{"formula": "PuNiAl", "sg": "P-62m", "xc": "DFT-r2SCAN", "net moment [μB/atom]": 0.0}
{"formula": "YTh₃N₅", "sg": "No. 156", "xc": "DFT-r2SCAN", "net moment [μB/atom]": 0.0}
{"formula": "Ta₂N₃", "sg": "No. 115", "xc": "DFT (LDA)", "net moment [μB/atom]": 0.0}
{"formula": "LaRu₂", "sg": "No. 194", "xc": "DFT-PBE", "net moment [μB/atom]": 0.0}
{"formula": "ScAg2In", "sg": "Fm-3m", "xc": "DFT-PBE", "net moment [μB/atom]": 0.0}
{"formula": "Ni7Sb2", "sg": "C2/m", "xc": "DFT-r2SCAN", "net moment [μB/atom]": 0.0}
{"formula": "Cu₂Sb", "sg": "No. 129", "xc": "DFT (LDA)", "net moment [μB/atom]": 0.0}
{"formula": "ThSi₂", "sg": "No. 141", "xc": "DFT-r2SCAN", "net moment [μB/atom]": 0.0}
{"formula": "NaInP₂O₇", "sg": "No. 14", "xc": "DFT-r2SCAN", "net moment [μB/atom]": 0.0}
{"formula": "RbTa₂PSe₂", "sg": "No. 194", "xc": "r2SCAN+rVV10", "net moment [μB/atom]": 0.0}
{"formula": "AcSBr", "sg": "No. 166", "xc": "DFT-r2SCAN", "net moment [μB/atom]": 0.0}
{"formula": "YTiSi", "sg": "No. 129", "xc": "DFT-PBE", "net moment [μB/atom]": 0.1}
{"formula": "Ba₂Rh₃Ga", "sg": "No. 166", "xc": "DFT-r2SCAN", "net moment [μB/atom]": 0.0}
{"formula": "BaSnF₆", "sg": "No. 166", "xc": "DFT-r2SCAN", "net moment [μB/atom]": 0.0}
{"formula": "CaTb₂Mg₂Ni₃", "sg": "No. 8", "xc": "DFT-PBEsol", "remark": "4f moments left out", "net moment [μB/atom]": 0.0}
{"formula": "Ba2AgAlSi2", "sg": "P-4m2", "xc": "r2SCAN+rVV10", "net moment [μB/atom]": 0.0}
{"formula": "BaAcPd₂P₂", "sg": "No. 4", "xc": "DFT-r2SCAN", "net moment [μB/atom]": 0.0}
{"formula": "Bi₂O₃", "sg": "No. 139", "xc": "r2SCAN+rVV10", "net moment [μB/atom]": 0.0}
{"formula": "SrCu₂GeSe₄", "sg": "No. 40", "xc": "r2SCAN+rVV10", "net moment [μB/atom]": 0.0}
{"formula": "Ce₄H(NH₂)₃N₄", "sg": "No. 8", "xc": "r2SCAN+rVV10", "net moment [μB/atom]": 0.0}
{"formula": "Tl₂AgTaTe₄", "sg": "No. 121", "xc": "r2SCAN+rVV10", "net moment [μB/atom]": 0.0}
{"formula": "Na₃ScF₆", "sg": "No. 146", "xc": "DFT-r2SCAN", "net moment [μB/atom]": 0.0}
{"formula": "TlCuWSe₄", "sg": "No. 82", "xc": "r2SCAN+rVV10", "net moment [μB/atom]": 0.0}
{"formula": "Ag₂SiSe₃", "sg": "No. 12", "xc": "r2SCAN+rVV10", "net moment [μB/atom]": 0.0}
{"formula": "LiCaH₃", "sg": "No. 140", "xc": "DFT-r2SCAN", "net moment [μB/atom]": 0.0}
{"formula": "ZrBe₂", "sg": "No. 191", "xc": "DFT-PBEsol", "net moment [μB/atom]": 0.0}
{"formula": "CuNbS₂", "sg": "No. 186", "xc": "DFT-r2SCAN", "net moment [μB/atom]": 0.0}
{"formula": "Heusler LuCu₂In", "sg": "No. 225", "xc": "DFT-r2SCAN", "net moment [μB/atom]": 0.0}
{"formula": "Cs₂ZnTi₂O₆", "sg": "No. 20", "xc": "DFT-r2SCAN", "net moment [μB/atom]": 0.0}
{"formula": "K₂CdGeO₄", "sg": "No. 82", "xc": "DFT-r2SCAN", "net moment [μB/atom]": 0.0}
{"formula": "Ca2(PO4)I", "sg": "Pbcm", "xc": "DFT-r2SCAN", "net moment [μB/atom]": 0.0}
{"formula": "SrRu₃C", "sg": "No. 221", "xc": "DFT-r2SCAN", "net moment [μB/atom]": 0.0}